At the RPBE-D3//r2SCAN+rVV10 level, acetone adsorbed on Si(100)-(2×1), with one OH and one H on each dimer, and every OH on the same side of the row (adsorbed as the whole molecule, 0.85 per square nanometre) (remark: not checked against measurements; at best metastable, as a reacted form is lower in r2SCAN+rVV10) shows an E$_{ad}$ (negative values indicate attraction to the surface) of -0.63 eV.